Computed values

- InGaSe$_{2}$, neutral Se monovacancy (V$_{Se}$) (next to 3 In) in a sheet, under +2% of biaxial strain in its plane, 36-atom cell: PBEsol ionization energy 5.50 eV